| crystal | system | theory | remark | transition level above the valence band top at a hydrostatic volume change of -1.5% (0/-1) [eV] | transition level above the valence band top at a hydrostatic volume change of +1.5% (0/-1) [eV] | transition level above the valence band top at -2% biaxial strain in the (001) plane (0/-1) [eV] | transition level above the valence band top at +2% biaxial strain in the (001) plane (0/-1) [eV] | transition level above the valence band top at -1% strain under uniaxial stress along [100] (0/-1) [eV] | transition level above the valence band top at +1% strain under uniaxial stress along [100] (0/-1) [eV] |
|---|---|---|---|---|---|---|---|---|---|
| monoclinic hafnium oxide | defect pair of Y at the Hf position and Sn at the Hf position, lowest-energy configuration for each charge state | HSE06 hybrid DFT | the supercell may bias an open shell's anisotropy; not checked against measurements | 0.632 | 0.672 | 0.738 | 0.627 | 0.704 | 0.586 |